Computed values

At the PET-OMAD-S (machine-learned potential) level, neutral C on the N site (C_N) (site 1 of 2) in orthorhombic Ti4CN3 [Pmmm, No. 47] (32-atom cell, from the pure elements) shows a formation energy of 1.87 eV.

At the MACE-MPA-0 (machine-learned potential) level, a neutral C vacancy (V_C) in hexagonal Nb3CN2 [P-6m2, No. 187] (24-atom cell, from the pure elements) shows a formation energy of 1.17 eV.

According to MACE-MPA-0 (machine-learned potential), orthorhombic PtNiGe2 [Pmn2_1, No. 31] has a volume of 15.4 Å³/atom.

At the PBE level, orthorhombic Li3Ag3Sn2 [Pmm2, No. 25] shows a density of states within about 0.4 eV of the Fermi level of 0.272 states/eV per atom.

At the PBEsol level, Ge substituting for Si (next to 4 Pt, 3 Ti and 2 Zr) in ZrTiPt2Si2 [Pmn21] (1 in 8) shows a substitution energy of 0.63 eV.

At the TPSS level, the (11-20) surface of alpha-lithium metaaluminate (12.7 Å film) shows an electron affinity of 2.08 eV.

According to r2SCAN, a neutral Zr vacancy (V_Zr) in t-zirconium oxide (48-atom cell) has a net spin moment of the cell of 4 μB and a largest spin moment on one atom of 0.746 μB.

According to PBEsol, a (11-20)-cut slab of HfWC (about 8 Å thick, with Zr for the outermost Hf) has a work function of 3.38 eV.

At the HSE06@PBE level, orthorhombic CaZn3O4 [Amm2, No. 38] shows a calculated smallest direct gap of 2.893 eV.

According to SCAN, Sb substituting for Ge in GeSi3C3Sn [P3m1] (1 in 4) has a density of states within about 0.4 eV of the Fermi level of 0.167 states/eV per atom.

At the LDA level, Hf replacing Sc (Hf_Sc) in rhombohedral ScAlN2 [R-3m, No. 166] (under +2% of biaxial strain in the (0001) plane ({111} on the underlying cubic axes), 1 in 8) shows a substitution energy of -0.08 eV.

At the WC level, trigonal MgZn2Si3N6 [P31m, No. 157] shows a mean electron effective mass of 0.25 m_e.

According to PBE+U, the (110) surface of monoclinic manganese(II) pyrovanadate (Mn2V2O7) [C2/m, No. 12] (15.0 Å film) (remark: doubtful: it includes the strain energy of another functional's geometry) has a surface energy of 0.43 J/m2.

According to r2SCAN, the (010) surface of orthorhombic YSc5N6 [Cmmm, No. 65] (13.6 Å film) has an electron affinity of 3.53 eV.

At the PBEsol level, a neutral O interstitial (O_i) in rhombohedral InAlN2 [R-3m, No. 166] (under -0.5% of biaxial strain in the (0001) plane (on the ordered crystal's own axes), 28-atom cell, from the pure elements) (remark: doubtful) shows a formation energy of 0.82 eV.

At the SevenNet-l3i5 (machine-learned potential) level, tetragonal MgCdO2 [P4/mmm, No. 123] shows an elastic Debye temperature of 468.0 K.

According to PBEsol, the (010) surface of InAl3As4 [Cm] (8.2 Å film) has an electron affinity of 3.86 eV.

At the PBE level, the (11-20) surface of trigonal Mg3SSeTe [P3m1, No. 156] (10.6 Å film) (remark: doubtful: it includes the strain energy of another functional's geometry) shows a surface energy of 0.34 J/m2.

At the PBEsol level, trigonal Zn3STe2 [P3m1, No. 156] shows a lattice constant a of 4.127 Å and a lattice constant c of 10.09 Å.

According to PBEsol, demicheleite-(I) (bismuth thioiodide) (remark: doubtful) has a hole mass (harmonic mean over directions) of 0.797 m_e.

According to SevenNet-l3i5+D3(BJ) (machine-learned potential), hexagonal YH3O3 has a formation energy of -2.00 eV/atom. When YH3O3 (P63/m) is measured, the formation enthalpy is -339.5 kcal/mol, or -2.103 eV/atom (298 K).

According to WC, the (101) surface of tetragonal strontium iron arsenide (SrFe2As2) [I4/mmm, No. 139] (3.8 Å film) (remark: doubtful: it includes the strain energy of another functional's geometry) has a surface energy of 1.37 J/m2.

According to rVV10, the (001) surface of rutile hafnium dioxide [P4_2/mnm, No. 136] (9.6 Å film) (remark: doubtful: it includes the strain energy of another functional's geometry) has a surface energy of 2.10 J/m2.

According to r2SCAN, Cd replacing Sb (Cd_Sb) in tetragonal titanium diantimonide (TiSb2) [I4/mcm, No. 140] (1 in 16) has a lattice constant a of 6.735 Å, a lattice constant c of 5.745 Å, a mean distance from the doped site to its 5 nearest neighbours of 3.015 Å and a change in volume per atom of 0.058 %.